DFT results

RhClI$_2$ in C2/m, #12 was studied in PET-MAD-S 1.6+D3(BJ) (machine-learned potential), where its atomic volume equals 29.2 A^3/atom.